Compound, Symmetry, Method, Result
Hf₂Mn₃Fe, R-3m, r²SCAN, shear elastic modulus 76.9 GPa; Young's modulus 186 GPa; negative ratio of transverse to axial strain 0.21; ρ 10.5 g/cm³; incompressibility K 106 GPa; universal anisotropy index A^U 0.09
Y₄GeTe₂S, P2/m, r²SCAN+rVV10, Im ε_inter at ħω = 0.5 eV 14; Im ε_inter at ħω = 0.75 eV 8.0; Im ε_inter at ħω = 1 eV 4.0; Im ε_inter at ħω = 1.25 eV 6.4; Im ε_inter at ħω = 1.5 eV 8.0; Im ε_inter at ħω = 2 eV 8.2
La3MgAl2O9, P-3m1, r²SCAN, La 5d PDOS per atom integrated over occupied states 1.1; centroid of the occupied La 5d PDOS (E_F = 0) -2.51 eV; La 4f PDOS per atom integrated over occupied states 0.2; centroid of the occupied La 4f PDOS (E_F = 0) -1.54 eV; Al 3p PDOS per atom integrated over occupied states 0.6; centroid of the occupied Al 3p PDOS (E_F = 0) -3.67 eV
Zr₃Ni₂Zn₉, Immm, r²SCAN, Im ε_inter at ħω = 3 eV 10; Im ε_inter at ħω = 5 eV 12
Y2W2O9, P21/c, r²SCAN + spin-orbit coupling, spin splitting of the valence band 0.00 meV; VB spin-splitting coefficient α 0.00 eV Å; spin-splitting energy ΔE (CB) 0.00 meV; conduction band spin splitting parameter α_c 0.00 eV Å
HoOs₂Si₂, I4/mmm, r²SCAN, Im ε_inter at ħω = 3 eV 11; Im ε_inter at ħω = 5 eV 10
Pd₂VAl, P4/mmm, r²SCAN, resistivity–mean free path product along the worst axis 16.5 ×10⁻¹⁶ Ω m²
Ra₂AgScO₄, P4/mmm, r²SCAN, E_form -2.63 eV/atom
YbO(OH), Pnma, r²SCAN shifted to the HSE06 gap, refractive index along the a axis at 589 nm 1.70; refractive index along the b axis at 589 nm 1.75; index of refraction for c-polarized light (589 nm) 1.72
EuMnOsP₂, I-4m2, r²SCAN, unscreened plasma frequency 2.67 eV; √⟨v_F²⟩ 2.99 ×10⁵ m/s; ρ_0λ product 22.7 ×10⁻¹⁶ Ω m²; lowest free-carrier plasma energy 1.83 eV; largest intraband plasma frequency 3.00 eV; resistivity–mean free path product along the best axis 18.6 ×10⁻¹⁶ Ω m²
La₃MgAg₄, P4/mmm, r²SCAN, Im ε_inter at ħω = 0.5 eV 76; Im ε_inter at ħω = 0.75 eV 53; Im ε_inter at ħω = 1 eV 39; Im ε_inter at ħω = 1.25 eV 23; Im ε_inter at ħω = 1.5 eV 16; Im ε_inter at ħω = 2 eV 13
CaSn3S4, Cmmm, r²SCAN, Sn 5s PDOS per atom integrated over occupied states 1.9; centroid of the occupied Sn 5s PDOS (E_F = 0) -6.43 eV; Sn 5p PDOS per atom integrated over occupied states 1.6; S 3p PDOS per atom integrated over occupied states 4.8; centroid of the occupied S 3p PDOS (E_F = 0) -3.91 eV